{"formula": "tetragonal GaCuTiGe", "sg": "P4/nmm, no. 129", "xc": "r2SCAN+rVV10", "formation energy per atom [eV atom⁻¹]": -0.30}
{"formula": "trigonal MnTe2", "sg": "P-3m1, no. 164", "expt.": "MnTe2 (Pa-3): formation enthalpy -125.6 kJ/mol", "xc": "DFT (r2SCAN)", "formation energy per atom [eV atom⁻¹]": -0.40}
{"formula": "Rb2CuF5", "sg": "P4/mmm", "xc": "DFT (r2SCAN)", "formation energy per atom [eV atom⁻¹]": -2.44}
{"formula": "Nb2C", "sg": "P-3m1", "expt.": "Nb2C (Co2N type): formation enthalpy -44.5 kcal/mol (298 K)", "xc": "r2SCAN+rVV10", "formation energy per atom [eV atom⁻¹]": -0.59}